Calculated properties

Task: estimate the r²SCAN result for NH4Zn4(NH3)(PO4)3 (P-1).
Answer: bulk modulus 36 GPa

Q: What does r²SCAN give for lithium thioantimonate (I-42m, no. 121)?
A: The bulk modulus is 32 GPa.

Q: What does r2SCAN+U give for Ba2 O6 W1 Zr1 (I4/mmm, no. 139)?
A: The bulk modulus is 173 GPa.

Q: What does r²SCAN give for La2Ru3RhGe4 (P-4m2)?
A: The bulk modulus is 124 GPa.

Task: estimate the r2SCAN+U result for Ca1 O6 V2 Y1 (Pc, no. 7).
Answer: bulk modulus 190 GPa

Task: estimate the r²SCAN result for SrV2O6 (P-31m).
Answer: bulk modulus 110 GPa

Task: estimate the r²SCAN result for B1 Hf2 Ir6 (Fm-3m, no. 225).
Answer: bulk modulus 300 GPa

Q: What does r²SCAN give for Li11 Nb12 O36 (P1, no. 1)?
A: The bulk modulus is 111 GPa.

Q: What does r²SCAN give for F1 S1 Sr1 (Cmce, no. 64)?
A: The bulk modulus is 61 GPa.

Task: estimate the r²SCAN result for B1 Ni1 Ru2 Zr1 (P4/mmm, no. 123).
Answer: bulk modulus 233 GPa

Task: estimate the r²SCAN result for Hf1 Ni9 Zn2 (P4/mmm, no. 123).
Answer: bulk modulus 194 GPa

Q: What does r²SCAN give for P1 Sc2 Si1 (Cmcm, no. 63)?
A: The bulk modulus is 100 GPa.